Task: estimate the HISS+SOC result for a Cs$_{5}$HBr$_{4}$(001) slab [I4/mmm] (t$_{film}$ = 17.6 Å).
Answer: theoretical band gap 3.9 eV

Task: estimate the HSE06 hybrid DFT result for the In-Cu-Ga compound In$_{2}$CuGa [P4/mmm].
Answer: N(E) within ~0.4 eV of E$_{F}$ 0.372 states/eV per atom

Task: estimate the r²SCAN+SOC result for a (110) slab of Ta$_{3}$NbC (tantalum niobium carbide) [C2/m] (t$_{film}$ = 12.5 Å) (remark: doubtful: it includes the strain energy of another functional's geometry).
Answer: surface energy 3.3 J/m2

Q: What does HSE06 hybrid DFT give for the (10-11) surface of EuCd2Sb2 [P-3m1] (10.7 Å film)?
A: The highest spin moment of any atom is 6.986 μB.

Q: What does r2SCAN meta-GGA give for a neutral Ta vacancy defect in Ta-W-Mo compound TaW$_{2}$Mo [F-43m] (calculated in a cell of 32 atoms)?
A: The mean radial displacement of the defect's first coordination shell (positive outward) is -0.057 angstrom and the maximum atomic displacement in the host lattice is 0.062 angstrom.

Q: What does r2SCAN meta-GGA give for a Si substitutional on Al in Mg-Zr-Rh-Al compound MgZrRhAl [F-43m] (1 of 8 replaced)?
A: The unit-cell edge length a is 6.423 angstrom, the avg. dopant–NN distance (8 neighbors) is 2.757 angstrom and the atomic volume change ΔΩ/Ω$_{0}$ is -0.329 %.

Task: estimate the B1WC result for a neutral Ru vacancy defect in RuSbP [Pmn2$_{1}$] (calculated in a cell of 24 atoms).
Answer: theoretical maximum gap around the Fermi energy 0.472 eV and theoretical energy gap between occupied and unoccupied states 0.472 eV

Task: estimate the HSE06 hybrid DFT result for a vanadium substitutional on Si in orthorhombic BaSiO$_{3}$ (1 of 8 replaced).
Answer: ΔE$_{sub}$ 1.2 eV